First-principles data

MeOH adsorbed on hydroxylated monoclinic ZrO2(-111), with 2.3 terminal OH, 2.3 bridging OH and 2.3 H2O per nm², adsorbed without dissociation, 0.75/nm²
functional: r2SCAN+rVV10
remark: not checked against measurements
adsorption energy (negative if bound): -1.18 eV

IrO3 adsorbate on Ir(100)
functional: optB88-vdW//rev-vdW-DF2
remark: the same calculation in rev-vdW-DF2 missed its lab check; some starts fell apart, so it may be short-lived
adsorption energy (negative if bound): -3.90 eV
formation energy (against Ir(s), H2O(g) and H2(g)): 2.41 eV

Al(CH3)I2/D0_23-ZrAl3(110) (Al-terminated)
functional: rev-vdW-DF2
remark: this method missed its lab check; some starts fell apart, so it may be short-lived
adsorption energy (negative if bound): -2.00 eV
formation energy (against Al(s), CH4(g), HI(g) and H2(g)): -3.30 eV

SiH2I2 adsorbed on Ru/Si-terminated CsCl-type RuSi(110) precovered with 6.2 CO per nm², 0.97 nm² cell
functional: rev-vdW-DF2
remark: this method missed its lab check on clean surfaces; it may split as it lands
adsorption energy (negative if bound): -1.07 eV
change in adsorption energy from the clean surface (positive if weaker): 0.82 eV

AlH(CH3)2 adsorbed on Al-terminated RuAl(100) precovered with 14.9 Al per nm², 1.07 nm² cell
functional: RPBE//rev-vdW-DF2
remark: the same calculation in rev-vdW-DF2 missed its lab check on clean surfaces; the layer is metastable
adsorption energy (negative if bound): -0.94 eV
change in adsorption energy from the clean surface (positive if weaker): 0.34 eV

NH2 adsorbed on bare β-Si3N4(10-10), coverage 0.76 per nm², intact
functional: RPBE-D3//r2SCAN+rVV10
remark: not checked against measurements; a bond of the surface opens
adsorption energy (negative if bound): -4.56 eV

H2 adsorbed on Si-terminated TaSi2(10-12) precovered with 9.2 Cl per nm², 1.53 nm² cell
functional: RPBE//rev-vdW-DF2
remark: the same calculation in rev-vdW-DF2 missed its lab check on clean surfaces; the surface itself rearranges; the layer rearranges into a lower form than its reference; may include a further rebuilding of the surface; the layer is metastable
adsorption energy (negative if bound): 0.01 eV
change in adsorption energy from the clean surface (positive if weaker): 0.00 eV

Al(acac)Cl2 adsorbed on Al/Cu-terminated θ-CuAl2(101), acac: acetylacetonate
functional: rev-vdW-DF2
remark: this method missed its lab check; some starts fell apart, so it may be short-lived
adsorption energy (negative if bound): -1.10 eV
formation energy (against Al(s), CH4(g), H2O(g), HCl(g) and H2(g)): 0.00 eV

RuCp2 adsorbed on GaN(10-10), with one F on each top Ga and one H on each top N, adsorbed without dissociation, 1.01/nm²
functional: RPBE-D3//r2SCAN+rVV10
remark: not checked against measurements; the gap nearly closes, so it's sensitive to the cell and method
adsorption energy (negative if bound): -0.54 eV

CO on GaAs(100)-(2×2) whose top layer is As dimers, each capped by one H, adsorbed without dissociation, 0.78/nm²
functional: r2SCAN+rVV10
remark: not checked against measurements
adsorption energy (negative if bound): -0.19 eV

Al(N(CH3)2)3 adsorbed on Al/Ni-terminated NiAl(110) precovered with 2.4 dmap per nm², 1.64 nm² cell, dmap: 1-dimethylamino-2-propoxide
functional: r2SCAN+rVV10//rev-vdW-DF2
remark: the same calculation in rev-vdW-DF2 missed its lab check on clean surfaces; the surface itself rearranges; the layer rearranges into a higher form than its reference, and a lower one may exist; the layer has a lower arrangement that the search missed
adsorption energy (negative if bound): -0.77 eV
change in adsorption energy from the clean surface (positive if weaker): 1.99 eV

SiHCl3 adsorbed on Si-terminated NbSi2(10-12) precovered with 7.8 CH3 per nm², 1.53 nm² cell
functional: rev-vdW-DF2
remark: this method missed its lab check on clean surfaces; the surface itself rearranges; may include a further rebuilding of the surface
adsorption energy (negative if bound): -0.33 eV

ZnEt2 adsorbate on clean RuO2(110), adsorbed without dissociation, 0.85/nm²
functional: vdW-DF2
remark: the same calculation in r2SCAN+rVV10 missed its lab check; at best metastable, as a reacted form is lower in r2SCAN+rVV10
adsorption energy (negative if bound): -0.95 eV

cyclohexa-1,3-diene on Mo(110) bearing 2.7 preadsorbed CH2CHCH2 per square nanometre, 1.12 nm² cell, chd: 1,3-cyclohexadiene
functional: r2SCAN+rVV10//rev-vdW-DF2
remark: the same calculation in rev-vdW-DF2 missed its lab check on clean surfaces
adsorption energy (negative if bound): -1.99 eV
change in adsorption energy from the clean surface (positive if weaker): 1.06 eV

atomic N adsorbed on bare GaSb(110), coverage 0.63 per nm²
functional: ωB97M-V//r2SCAN+rVV10
remark: the same calculation in r2SCAN+rVV10 missed its lab check; a bond of the surface opens
adsorption energy (negative if bound): -3.34 eV
adsorption energy (against half a free N2 molecule): 1.66 eV

iPrOH adsorbed on fluorinated anatase TiO2(101), with 5.2 terminal F and 5.2 bridging F per nm², adsorbed without dissociation, 0.86/nm²
functional: rev-vdW-DF2//r2SCAN+rVV10
remark: not checked against measurements
adsorption energy (negative if bound): -0.54 eV

HCOOH adsorbed at the bare TiN(111) surface terminated by Ti atoms, adsorbed without dissociation, 1.08/nm²
functional: r2SCAN+rVV10
remark: this method missed its lab check; the slab's magnetism is unchecked; the slab's magnetism is probably much exaggerated; at best metastable, as a reacted form is lower in r2SCAN+rVV10
adsorption energy (negative if bound): -3.08 eV

nitrogen adatom on a clean silver (111) surface, areal density of adsorbates: 0.87 nm⁻²
functional: vdW-DF2
remark: the same calculation in r2SCAN+rVV10 missed its lab check
adsorption energy (negative if bound): -2.03 eV
adsorption energy (against half a free N2 molecule): 3.09 eV

CHF3(ads) on clean Pt(111), adsorbed without dissociation, 0.94/nm²
functional: rev-vdW-DF2
remark: the same calculation in r2SCAN+rVV10 missed its lab check
adsorption energy (negative if bound): -0.19 eV

CF4 adsorbed on a bare InP(110) slab, adsorbed without dissociation, 0.68/nm²
functional: r2SCAN+rVV10
remark: this method missed its lab check
adsorption energy (negative if bound): -0.25 eV

WCl5 on defective single-layer MoS2 (unsupported), with 1 in 16 S sites of the top S layer vacant, adsorbed without dissociation, 0.72/nm²
functional: RPBE-D3//r2SCAN+rVV10
remark: not checked against measurements; at best metastable, as a reacted form is lower in r2SCAN+rVV10
adsorption energy (negative if bound): -0.67 eV

CH2CNH* on Al/Cu-terminated η2-CuAl(001), Miller indices in the b < c < a setting
functional: r2SCAN+rVV10//rev-vdW-DF2
remark: the same calculation in rev-vdW-DF2 missed its lab check
adsorption energy (negative if bound): -2.91 eV
formation energy (against CH4(g), NH3(g) and H2(g)): 1.87 eV

HI adsorbed on CH2CHCH2-precovered Ru(0001) with 2.9 CH2CHCH2 per nm², cell cross-section 1.02 nm^2
functional: r2SCAN+rVV10//rev-vdW-DF2
remark: the same calculation in rev-vdW-DF2 missed its lab check on clean surfaces
adsorption energy (negative if bound): -0.92 eV

Ni(iPr-amd)2 adsorbed on Ni/Si-terminated NiSi(111) precovered with 3.9 Cl per nm², 1.54 nm² cell, iPr-amd: N,N'-diisopropylacetamidinate
functional: RPBE//rev-vdW-DF2
remark: the same calculation in rev-vdW-DF2 missed its lab check on clean surfaces; the surface itself rearranges; the layer rearranges into a higher form than its reference, and a lower one may exist; an adsorbed state may be short-lived; the search may have missed a lower arrangement of the layer
adsorption energy (negative if bound): 1.92 eV

SiH4 adsorbed on Si-terminated PtSi(011) (axes b < a < c) precovered with 4.4 PF3 per nm², cell cross-section 1.58 nm^2
functional: RPBE//rev-vdW-DF2
remark: the same calculation in rev-vdW-DF2 missed its lab check on clean surfaces; the layer rearranges into a lower form than its reference; the search may have missed a lower arrangement of the layer
adsorption energy (negative if bound): 0.18 eV
change in adsorption energy from the clean surface (positive if weaker): 0.06 eV

CHF3 adsorbed on a bare MgO(100) slab, adsorbed without dissociation, 0.71/nm²
functional: rev-vdW-DF2//r2SCAN+rVV10
remark: not checked against measurements
adsorption energy (negative if bound): -0.23 eV

Si2Cl6 adsorbed on Si-terminated IrSi(011) (axes b < a < c) precovered with 3.8 PF3 per nm², 1.57 nm² cell
functional: r2SCAN+rVV10//rev-vdW-DF2
remark: the same calculation in rev-vdW-DF2 missed its lab check on clean surfaces
adsorption energy (negative if bound): -0.62 eV
change in adsorption energy from the clean surface (positive if weaker): 0.04 eV

atomic Cl on Al–Co-terminated CoAl(110) in the presence of 14.3 adsorbed Al per nm², cell cross-section 0.91 nm^2
functional: RPBE//rev-vdW-DF2
remark: the same calculation in rev-vdW-DF2 missed its lab check on clean surfaces
adsorption energy (negative if bound): -4.06 eV
change in adsorption energy from the clean surface (positive if weaker): -0.82 eV

N2 adsorbed on CO-precovered Rh(111) with 9.9 CO per nm², cell cross-section 1.01 nm^2
functional: RPBE//rev-vdW-DF2
remark: the same calculation in rev-vdW-DF2 missed its lab check on clean surfaces
adsorption energy (negative if bound): 0.47 eV
change in adsorption energy from the clean surface (positive if weaker): 0.68 eV

SiH3(NiPr2) adsorbed on fluorinated bixbyite Y2O3(111) with 3.1 bridging F per nm², adsorbed without dissociation, 0.52/nm²
functional: rev-vdW-DF2//r2SCAN+rVV10
remark: not checked against measurements
adsorption energy (negative if bound): -0.97 eV

SiH3CH3 adsorbed on Si-terminated MnP-type RhSi(011) (axes b < a < c) precovered with 8.8 CH3 per nm², 1.58 nm² cell
functional: optB88-vdW//rev-vdW-DF2
remark: the same calculation in rev-vdW-DF2 missed its lab check on clean surfaces; the layer rearranges into a lower form than its reference; the search may have missed a lower arrangement of the layer
adsorption energy (negative if bound): -0.34 eV

ZnMe2 adsorbed on bare monoclinic HfO2(-111), adsorbed without dissociation, 0.76/nm²
functional: ωB97M-V//r2SCAN+rVV10
remark: not checked against measurements
adsorption energy (negative if bound): -1.26 eV